{"formula": "ScKRbSbTe4", "sg": "P2/m", "xc": "mBEEF", "alloy formation enthalpy from the P2/m parent compounds K2ScSbTe4 and Rb2ScSbTe4 [meV per atom]": 5.604}